OH + H on Ge(100)-(2×1), one each per dimer, OH same-side along the row, recoil ejection of H from the surface, topmost H, bonded to 1 surface O atom, initial velocity along the outward normal, 1.28 nm² supercell, T = 0 K | r2SCAN molecular dynamics (remark: this method missed its lab check on differences between elements' cohesive energies; from the kinematics of one elastic head-on hit from behind, so not a sputtering threshold) | minimum He ion energy to give the threshold recoil: 8.58 eV | minimum Ne ion energy to give the threshold recoil: 30.4 eV | minimum Ar ion energy to give the threshold recoil: 57.4 eV | minimum Kr ion energy to give the threshold recoil: 117 eV | minimum Xe ion energy to give the threshold recoil: 182 eV | minimum electron energy to give the threshold recoil: 2.53 keV
dried amorphous SiO2, with strained, exposed Si and 1.4 free OH per nm², reaction O-H* + Si2Cl6 → O-Si(SiCl3)Cl2* + HCl (first ligand exchange; SiCl3 = trichlorosilyl), 1.45 nm² cell | transition-state theory on RPBE//r2SCAN+rVV10 (remark: r2SCAN+rVV10 missed its lab check on barriers; one patch of a glass that a learned potential made) | log10 of the rate of crossing the barrier in s⁻¹ (from the gas at 1 Torr, per free site, 100 °C): -22.6 | log10 of the rate of crossing the barrier in s⁻¹ (from the gas at 1 Torr, per free site, 200 °C): -18.1 | log10 of the rate of crossing the barrier in s⁻¹ (from the gas at 1 Torr, per free site, 300 °C): -15.1 | log10 of the rate of crossing the barrier in s⁻¹ (from the gas at 1 Torr, per free site, 400 °C): -13.0
bare Ta(110), ordered monolayer of the amine C12H27N (R-NH2 → RNH2*, R = dodecyl) | optB88-vdW on rev-vdW-DF2 geometries (remark: not checked against measurements; a small difference, which magnifies errors) | reaction energy per added molecule (on going from 3.72 to 4.35 per nm², negative if favourable): -1.7 eV | reaction energy per added molecule (on going from 4.35 to 5.21 per nm², negative if favourable): -2.2 eV
SiMe2(NMe2)2 adsorbed on bare hexagonal La2O3(0001), not dissociated, surface concentration 0.83E14 cm-2 | HSE06-D3//r2SCAN+rVV10 (remark: not checked against measurements) | adsorption energy (negative if bound): -1.54 eV